Computed values

Q: What does RPBE//r2SCAN+rVV10 give for the reaction C2H5S* + H2 → EtSH + H* at a full inhibitor layer of ethanethiol (bound by EtSH → C2H5S* + ½ H2; 5.0 per nm²) on TiN (100), bare (1.78 nm² periodic slab model) (remark: r2SCAN+rVV10 missed its lab check on layers' densities and losses)?
A: The reaction energy including product desorption, relative to the separated reactants is 0.59 eV.